{"formula": "Cl6Na2PbSn", "sg": "R3", "xc": "DFT-LDA", "computed energy gap [eV]": 3.20}
{"formula": "Pb3Sn3Se2Te4", "sg": "C2/m", "case": "+3% biaxial strain in the (010) plane, other dimensions held", "xc": "mBJ", "computed energy gap [eV]": 0.68}